r²SCAN gives a (111) slab of O6 P2 Sb1 in Cmcm (top layer a half-occupied layer of O, then PO) a surface formation energy of 0.27 J m⁻².
r²SCAN gives a neutral Ir vacancy in CaFeIrSi2 in I-4m2 (Ir-rich) a formation energy before geometry optimization of 3.11 eV and a ΔM$_{tot}$ of 0.6 μB.